Computed values

Crystal & Space group & Case & Method & Isotropic ¹³C hyperfine coupling a [MHz] & Axial ¹³C hyperfine coupling b (A∥ = a + 2b) [MHz] & Net spin on the atom (in its Voronoi cell) [electrons] & Net s spin on the atom (in its PAW sphere) [electrons] & Net p spin on the atom (in its PAW sphere) [electrons] \\
\hline
4H-SiC & P63mc & Ge on Si's site next to a vacancy of C, 4H polytype, charge +1, spin 1/2, on the hexagonal site of Si and the quasi-cubic site of C, about Cs symmetry, nucleus: C with 4 Si at 1.85 to 1.89 Å, 1.85 Å from the atom with the most spin, mean of 2 alike & hybrid DFT (HSE06) & 15.5 & 3.03 & 0.031 & 0.003 & 0.013 \\